PBE predicts that Ga₂SbAs in P3m1 has a lowest ω_opt(Γ) (< 0 if imaginary) of 44.79 1/cm.

SevenNet-l3i5 (machine-learned potential) gives GeSi₃O₈ in Pmmm (+1.5% shear strain between [001] and [100]) a lowest ω_opt(Γ) (< 0 if imaginary) of 191.3 1/cm.

SevenNet-l3i5 (machine-learned potential) predicts that Nb₂CB in R-3m has a lowest ω_opt(Γ) (< 0 if imaginary) of 187.0 1/cm.

PET-OMAD-S (machine-learned potential) predicts that ScTiGa₂ in Pmm2 has a lowest ω_opt(Γ) (< 0 if imaginary) of -42.82 1/cm.

PBE predicts that KLaTi₂O₆ in Amm2 has a lowest ω_opt(Γ) (< 0 if imaginary) of 60.63 1/cm.

PBE+D3(BJ) gives SnMoS₄ in P-6m2 a lowest ω_opt(Γ) (< 0 if imaginary) of 34.79 1/cm.

PBE gives Pb₂HfTiO₆ in Pmm2 a lowest ω_opt(Γ) (< 0 if imaginary) of -45.35 1/cm.

EAM (force field) predicts that NiCu₂Al in R-3m has a lowest ω_opt(Γ) (< 0 if imaginary) of 67.76 1/cm.

PBEsol predicts that Na₃InF₆ in Fm-3m (at 10 GPa) has a lowest ω_opt(Γ) (< 0 if imaginary) of -174.9 1/cm.

PBEsol predicts that MgPb₂TeO₆ in Fm-3m (+0.75% biaxial strain in the (001) plane) has a lowest ω_opt(Γ) (< 0 if imaginary) of -122.1 1/cm.

r2SCAN gives Cd₄Se₃Te in P3m1 (-3% uniaxial strain along [0001]) a lowest ω_opt(Γ) (< 0 if imaginary) of 23.89 1/cm.

PET-MAD-S 1.6 (machine-learned potential) gives In₄AlN₅ in R3m a lowest ω_opt(Γ) (< 0 if imaginary) of 55.46 1/cm.